monoclinic InGaZnO4 (IGZO) (space group P2/m), V_In-V_O complex, Ga and Zn ordered in rows, charge 0, spin 1/2, on the In site with 6 O at a mean 2.19 Å and the O site with 3 In and 1 Zn at a mean 2.12 Å, about Cs symmetry, nucleus: Ga with 5 O at 1.87 to 2.16 Å, 3.71 Å from the atom with the most spin, mean of 2 alike by HSE06 (remark: the isotropic part lacks core polarization) → ⁶⁹Ga A-tensor eigenvalue of least magnitude -2.18 MHz, ⁶⁹Ga principal hyperfine coupling constant (second largest in magnitude) -3.25 MHz, gallium-69 hyperfine parameter along the principal axis of strongest coupling -3.35 MHz
a-SiO2, reaction Si-O + HBr → Si-Br + H-O of one molecule with one Si-O bond, mean over 3 typical bonds by PBE0-D3(BJ) on r2SCAN+rVV10 geometries (remark: barely checked against measurements; a learned potential made the glass; probably about 0.2 eV too low, to judge by coupled cluster on molecules; at some sites the attacked bond doesn't fully break) → transition-state energy relative to the gas-phase molecule and pristine glass 1.64 eV, activation barrier ΔE‡ referenced to the molecule's most stable precursor state at the bond 1.68 eV
monoclinic HfO2 (space group P21/c), Ru on Hf's site, charge +1, spin 3/2, about C1 symmetry, nucleus: O with 1 Ru at 2.06 Å and 3 Hf at 2.20 to 2.43 Å, 2.06 Å from the atom with the most spin by HSE06 → p-orbital spin population in the atom's PAW sphere 0.065 electrons
MgCp2 adsorbed on Si(100)-(2×1), with one Cl on each dimer atom, coverage 0.85 per nm², intact by RPBE-D3//r2SCAN+rVV10 (remark: not checked against measurements) → energy of adsorption, negative when adsorption is favorable -0.42 eV
bond scission of adsorbed CH3CHO that gives CH2CHO* and H* on ruthenium (0001) by harmonic transition-state theory on optB88-vdW//rev-vdW-DF2 (remark: the same calculation in rev-vdW-DF2 missed its lab check on barriers) → log10 of the forward rate constant in s⁻¹ at 200 °C 10.3, log10 of the forward rate constant in s⁻¹ at 300 °C 10.8, log10 of the forward rate constant in s⁻¹ at 400 °C 11.1, common logarithm of the rate constant of the back reaction in s⁻¹ per site, at 300 °C and unit coverages 6.9, log10 γ at 300 °C, γ = reaction probability per gas-surface collision 0.0